{"compound": "AsPN2Cl4", "space_group": "Cm, No. 8", "method": "PBE+D3(BJ)", "shortest bond length from As to its first coordination sphere [angstrom]": 1.744, "longest As–neighbour distance in the first coordination sphere [angstrom]": 1.753}
{"compound": "In2Ga4PAs5", "space_group": "Pm", "method": "PBE", "shortest bond length from As to its first coordination sphere [angstrom]": 2.454, "longest As–neighbour distance in the first coordination sphere [angstrom]": 2.666}
{"compound": "lanthanum orthoarsenate", "space_group": "I41/amd, No. 141", "system": "at 12 GPa", "method": "LDA", "remark": "doubtful", "shortest bond length from As to its first coordination sphere [angstrom]": 1.682, "longest As–neighbour distance in the first coordination sphere [angstrom]": 1.682}
{"compound": "ordered GaP0.5As0.25Sb0.25", "space_group": "Cm, No. 8", "method": "PBE", "shortest bond length from As to its first coordination sphere [angstrom]": 2.440, "longest As–neighbour distance in the first coordination sphere [angstrom]": 2.512}
{"compound": "Ni2PAsS2", "space_group": "P21", "method": "PBE", "shortest bond length from As to its first coordination sphere [angstrom]": 2.309, "longest As–neighbour distance in the first coordination sphere [angstrom]": 2.391}
{"compound": "Ga7AlP3As5", "space_group": "Cm", "method": "PBEsol", "shortest bond length from As to its first coordination sphere [angstrom]": 2.423, "longest As–neighbour distance in the first coordination sphere [angstrom]": 2.469}